Computed values

With DFT (r2SCAN), we obtain for Ag3In2(AsO4)3 (space group C2/c) a shortest As–O distance of 1.66 Å, a shortest In–O distance of 2.11 Å and a shortest Ag–O distance of 2.38 Å.
Calculations on CdZn4S5 (space group P3m1) with DFT (r2SCAN) yield a bulk modulus B of 73 GPa.
Calculations on Ti$_{3}$Rh$_{4}$Cu (space group R-3m) with DFT (r2SCAN) yield a L* value of 77, an a* value of 0.00, a CIELAB yellow-blue coordinate b* of -5 and a CIELAB chroma of 5.
Calculations on Ba8Bi4O17 (space group P1) with DFT (r2SCAN) yield a CBM effective mass of 0.63 mₑ.
Calculations on Rb$_{2}$NaNiBr$_{6}$ (space group R-3m) with hybrid DFT (HSE06) yield a largest sphere-integrated Ni moment magnitude of 1.49 μB.
Calculations on BaPd5Al2 (space group Immm) with DFT (r2SCAN) yield a density of states at the Fermi energy of 0.28 per eV per atom.
Calculations on SrLaFe2O6 (space group P21/m) with r2SCAN+U yield an average Bader volume per Sr atom of 15.5 Å3, an average Bader volume per La atom of 17.2 Å3, an average Bader volume per Fe atom of 6.9 Å3 and an average Bader volume per O atom of 11.9 Å3.
With r2SCAN+rVV10, we obtain for Y$_{6}$CrBi$_{2}$ (space group P-62m) a density of states at the Fermi energy of 0.51 per eV per atom.
With hybrid DFT (HSE06), we obtain for C$_{13}$H$_{11}$AgClN$_{3}$ (space group P-1) a theoretical direct gap E$_{g}$^dir of 3.22 eV and a theoretical SOC-corrected band gap of 3.16 eV.
Calculations on antiperovskite Ni$_{3}$ZnN with DFT (r2SCAN) yield a second-order elastic constant C$_{11}$ of 371 GPa, a second-order elastic constant C$_{12}$ of 139 GPa and a second-order elastic constant C$_{44}$ of 57.1 GPa.
With DFT (r2SCAN), we obtain for NbPt$_{2}$Cu (space group Pmmn) a partial DOS of Nb 4d states at E$_{F}$ per eV and Nb atom of 0.84, a partial DOS of Pt 5d states at E$_{F}$ per eV and Pt atom of 0.23 and a partial DOS of Cu 3d states at E$_{F}$ per eV and Cu atom of 0.11.
Calculations on Cs$_{2}$RbAg$_{2}$Br$_{7}$ (space group I4/mmm) with r2SCAN+rVV10 yield an atomic volume of 33 Å³/atom.